Calculated properties

## InCu₈Mg₃ (Cm), Mn_Cu center (site 1 of 4), 1 in 24
HSE results
remark: doubtful
total magnetic moment per cell: 3.513 Bohr magnetons

## GaTa₄Se₄S₄ (F-43m)
PET-MAD-S 1.6 (machine-learned potential) results
G_VRH: 24.86 GPa
E_Hill: 66.34 GPa
elastic modulus C11: 93.14 GPa
elastic modulus C12: 53.58 GPa
elastic modulus C44: 28.96 GPa
Γ-point frequency of the computational cell's topmost phonon branch: 366.2 cm-1

## Nb₂FeBa₃O₉ (P-3m1), Hf_Nb center, 1 in 6
r²SCAN results
remark: doubtful
D(E) averaged from about 0.4 eV below to about 0.4 eV above EF: 0.096 states/eV per atom

## Rh₆YSi₄ (P-6m2), neutral V_Rh center (4-fold site), 33-atom cell, from the pure elements
r2SCAN-L results
remark: doubtful: it includes the strain energy of another functional's geometry
formation energy: 1.82 eV

## Zn₇V (Fm-3m), neutral v_Zn center (next to 12 Zn), 32-atom cell, V-rich
r2SCAN+D3(BJ)-ATM results
remark: doubtful: the cells may be in different spin or electronic states, so their differences needn't come from the stated change
formation energy: -0.05 eV

## Al₇Cu₂Ca₃(100) surface (C2/m), 4.5 Å film
GGA-PBEsol results
calculated band gap: 0.00 eV

## Cs₂Sb₂Al₂O₇(10-10) surface (P-3m1), 9.9 Å film
r²SCAN results
calculated band gap: 1.09 eV

## titanium monosulfide (P-6m2), C_S center, 1 in 27
r2SCAN+SOC results
D(E) averaged from about 0.4 eV below to about 0.4 eV above EF: 0.402 states/eV per atom

## Zn₂LaAs₂, (10-11) film, about 10 Å thick (on the ordered crystal's own axes), with Ga for the outermost Zn
GGA-PBEsol results
calculated band gap: 0.00 eV

## GaMn₂W(110) surface (P4/mmm), 6.3 Å film
r²SCAN results
remark: doubtful
workfunction: 4.71 eV

## YLaP₂(10-10) surface (R-3m), 10.6 Å film
GGA-PBEsol results
workfunction: 3.35 eV

## Al₃Cu₂ (P-3m1), Sn_Cu center, 1 in 12
DFT-LDA results
D(E) averaged from about 0.4 eV below to about 0.4 eV above EF: 0.300 states/eV per atom